According to WC, a film with its surfaces parallel to the (110) planes of Hf₅In₃ (~11 Å thick ({100} of the parent cubic lattice), outermost In replaced by Ga) has a work function of 3.48 eV.